{"formula": "SiH4 on O-precovered Mo(110) (10.7 O/nm²)", "case": "surface cell area 1.12 nm²", "xc": "rev-vdW-DF2", "remark": "this method missed its lab check on clean surfaces; an adsorbed state may be short-lived; it may split as it lands; the layer has a lower arrangement that the search missed; it binds differently on the clean surface", "adsorption energy difference from the bare surface (positive if weaker) [eV]": 1.76}
{"formula": "adsorbed RuO4 on Ru(0001) with preadsorbed CO at 5.9 per nm²", "case": "surface cell area 1.02 nm²", "xc": "r2SCAN+rVV10//rev-vdW-DF2", "remark": "the same calculation in rev-vdW-DF2 missed its lab check on clean surfaces; a pose with a barely broken bond is lower; an adsorbed state may be short-lived; it may split as it lands; a ligand has nearly left the adsorbed molecule; it binds differently on the clean surface", "adsorption energy difference from the bare surface (positive if weaker) [eV]": 2.16}